Computed values

Crystal  Symmetry  Method  Result
trigonal As2Na2Th  #164  HSE06 hybrid DFT  theoretical min. direct gap 2.09 eV; theoretical E_g (with SOC) 1.67 eV; theoretical minimum vertical band gap in the presence of SOC 2.02 eV
orthorhombic NiO9P2Te  #62  r2SCAN+U  mean atomic volume 13 Å3/atom
rhombohedral CaMg2Sn2Zn2  #166  r2SCAN meta-GGA  modulus of the magnesium nuclear quadrupole coupling e²Qq/h 0.595 MHz; highest-frequency Mg NQR line 0.179 MHz; zinc electric field gradient (V_zz) -1.13 ×10²¹ V/m²; Zn quadrupolar asymmetry parameter η_Q 0.00; modulus of the zinc nuclear quadrupole coupling e²Qq/h 3.33 MHz; highest-frequency Zn NQR line 0.998 MHz
orthorhombic H5RuU  #71  r2SCAN meta-GGA  small-sphere absorption in water over the 400–700 nm range 12 μm²/μm³; small-sphere absorption in water over the 700–1350 nm range 5.5 μm²/μm³